gaseous SnH2(C2H4) was studied in PBE0-D3(BJ), where its d_Sn-H (central atom-ligand bond) equals 1.764 Å, its shortest Sn-C distance, centre to ligand equals 2.502 Å, its longest Sn-C bond length, centre to ligand equals 2.699 Å, its IAO charge on the central Sn equals 0.23 e and its Q_Bader of the central Sn equals 0.81 e. gaseous SnH3(SMe) was studied in PBE0-D3(BJ), where its d_Sn-H (central atom-ligand bond) equals 1.703 Å, its d_Sn-S (central atom-ligand bond) equals 2.396 Å, its IAO charge on the central Sn equals 0.67 e and its Q_Bader of the central Sn equals 1.45 e. gaseous SnH(NH2)⁻ (doublet, anion of: amidohydridotin) was studied in ωB97X-D3(BJ), where its central atom–ligand distance d(Sn–H) equals 1.802 Å, its Sn–N interatomic distance equals 2.142 Å and its angle subtended at Sn by H and N equals 92 degrees. Within ωB97X-D3(BJ), gaseous SnH2(OH)2 (name: dihydridodihydroxotin) is found to have a central atom–ligand distance d(Sn–H) of 1.694 Å, a central atom–ligand distance d(Sn–O) of 1.961 Å, a H–Sn–H angle of 119 degrees, a smallest angle subtended at tin by its hydrogen and oxygen neighbours of 104 degrees, a maximum H–Sn–O valence angle of 112 degrees and an O–Sn–O angle of 107 degrees. gaseous SnHBr2⁻ (singlet, anion of: dibromohydridotin) was studied in ωB97X-D3(BJ), where its Sn–H interatomic distance equals 1.781 Å, its central atom–ligand distance d(Sn–Br) equals 2.626 Å, its Br–Sn–Br angle equals 98 degrees and its angle subtended at Sn by Br and H equals 92 degrees. Within ωB97X-D3(BJ), gaseous SnHF2⁺ (singlet, cation of: difluorohydridotin) is found to have a Sn–H interatomic distance of 1.666 Å, a central atom–ligand distance d(Sn–F) of 1.847 Å, a F–Sn–F angle of 108 degrees and an angle subtended at Sn by F and H of 126 degrees. Within ωB97X-D3(BJ), gaseous SnH2Me⁺ (singlet, cation of: dihydrido(methyl)tin) is found to have a central atom–ligand distance d(Sn–H) of 1.685 Å, a Sn–C interatomic distance of 2.090 Å, a smallest angle subtended at tin by its carbon and hydrogen neighbours of 121 degrees, a maximum C–Sn–H valence angle of 122 degrees and a H–Sn–H angle of 117 degrees. Within ωB97X-D3(BJ), gaseous SnHBr3⁺ (doublet, cation of: tribromohydridotin) is found to have a Sn–H interatomic distance of 1.674 Å, a minimum Sn–Br distance between central atom and ligand of 2.371 Å, a longest centre–ligand distance r_max(Sn–Br) of 2.504 Å, a Br-Sn-Br bond angle (min.) of 71 degrees, a maximum bond angle θ(Br-Sn-Br) of 111 degrees and a smallest angle subtended at tin by its bromine and hydrogen neighbours of 114 degrees. gaseous SnH2(NCMe) (name: (acetonitrile)dihydridotin) was studied in ωB97X-D3(BJ), where its central atom–ligand distance d(Sn–H) equals 1.765 Å, its Sn–N interatomic distance equals 2.388 Å, its H–Sn–H angle equals 92 degrees and its angle subtended at Sn by H and N equals 85 degrees. gaseous SnH3Br (name: bromotrihydridotin) was studied in ωB97X-D3(BJ), where its central atom–ligand distance d(Sn–H) equals 1.694 Å, its Sn–Br interatomic distance equals 2.464 Å, its smallest angle subtended at tin by its bromine and hydrogen neighbours equals 106 degrees, its maximum Br–Sn–H valence angle equals 107 degrees and its H–Sn–H angle equals 112 degrees. gaseous SnH(OH)3 (name: hydridotrihydroxotin) was studied in ωB97X-D3(BJ), where its central atom–ligand distance d(Sn–H) equals 1.684 Å, its central atom–ligand distance d(Sn–O) equals 1.952 Å, its angle subtended at Sn by H and O equals 112 degrees and its O–Sn–O angle equals 107 degrees. gaseous SnH3(NH2)⁺ (doublet, cation of: amidotrihydridotin) was studied in ωB97X-D3(BJ), where its central atom–ligand distance d(Sn–H) equals 1.683 Å, its Sn–N interatomic distance equals 2.214 Å, its H-Sn-H bond angle (min.) equals 118 degrees, its maximum bond angle θ(H-Sn-H) equals 119 degrees, its smallest angle subtended at tin by its hydrogen and nitrogen neighbours equals 97 degrees and its maximum H–Sn–N valence angle equals 99 degrees. gaseous SnH2Me (name: dihydrido(methyl)tin) was studied in ωB97X-D3(BJ), where its central atom–ligand distance d(Sn–H) equals 1.718 Å, its Sn–C interatomic distance equals 2.146 Å, its angle subtended at Sn by C and H equals 109 degrees and its H–Sn–H angle equals 108 degrees. gaseous SnHMe2 (name: hydridodimethyltin) was studied in ωB97X-D3(BJ), where its central atom–ligand distance d(Sn–H) equals 1.725 Å, its central atom–ligand distance d(Sn–C) equals 2.151 Å, its C–Sn–C angle equals 108 degrees and its angle subtended at Sn by C and H equals 108 degrees. gaseous SnHCl2 (name: dichlorohydridotin) was studied in ωB97X-D3(BJ), where its Sn–H interatomic distance equals 1.724 Å, its central atom–ligand distance d(Sn–Cl) equals 2.322 Å, its Cl–Sn–Cl angle equals 106 degrees and its angle subtended at Sn by Cl and H equals 107 degrees. Within ωB97X-D3(BJ), gaseous SnH2Br2 (name: dibromodihydridotin) is found to have a central atom–ligand distance d(Sn–H) of 1.690 Å, a central atom–ligand distance d(Sn–Br) of 2.447 Å, a Br–Sn–Br angle of 107 degrees, an angle subtended at Sn by Br and H of 108 degrees and a H–Sn–H angle of 117 degrees. Within ωB97X-D3(BJ), the ligand redistribution SnCl4(g) + AlH3(g) → SnHCl3(g) + AlH2Cl(g) is found to have a new Sn–H bond length in the first product of 1.69 Å, a MBO of the newly formed Sn–H bond in product 1 of 0.91, a q_Sn (Hirshfeld, product 1) of 0.55 e, a length of the newly formed Al–Cl bond in the second product of 2.10 Å, an Al–Cl Mayer bond order in the second product (new bond) of 1.18 and a Hirshfeld charge of the aluminum atom in the second product of 0.52 e.